First-principles data

crystal & symmetry & case & functional & result \\
\hline
ThCoAl4 & Cmcm, orthorhombic & - & PBEsol & compression modulus 108 GPa \\
GaAlAsSb & Pmm2, orthorhombic & - & PBEsol & density 4.718 g/cm³; mean nearest-neighbor separation 2.526 Å; a-axis lattice constant 4.179 Å; lattice constant b 4.179 Å; length of lattice vector c 5.912 Å; mean distance d_avg of the 4 nearest atoms from the As site 2.498 Å \\
BAs & P63/mmc & -1.5% biaxial strain in the (0001) plane & GFN1-xTB (tight binding) & lowest Γ-point phonon frequency excluding acoustic modes (imaginary reported as negative) -238.2 cm^-1 \\
In2YAlN4 & P1, triclinic & - & LDA & average electron effective mass 0.18 m_e \\